First-principles data

free pair of neutral iron and zirconium atoms, lowest state found, E$_{int}$/V$_{nn}$, with V$_{nn}$ the nuclear repulsion energy / scalar-relativistic r²SCAN (remark: not checked against measurements; r2SCAN's free Zr atom has a configuration that isn't the lowest in CCSD(T)) / Coulomb screening function at an internuclear distance of 1.5 Å 0.000137 / Coulomb screening function at an internuclear distance of 1.6 Å -0.000126 / Coulomb screening function at an internuclear distance of 1.8 Å -0.000330
free pair of neutral phosphorus and nickel atoms, lowest state found, E$_{int}$/V$_{nn}$, with V$_{nn}$ the nuclear repulsion energy / scalar-relativistic r²SCAN (remark: not checked against measurements) / Coulomb screening function at an internuclear distance of 0.2 Å 0.265 / Coulomb screening function at an internuclear distance of 0.25 Å 0.209 / Coulomb screening function at an internuclear distance of 0.3 Å 0.163 / Coulomb screening function at an internuclear distance of 0.35 Å 0.129 / Coulomb screening function at an internuclear distance of 0.4 Å 0.102 / Coulomb screening function at an internuclear distance of 0.45 Å 0.0822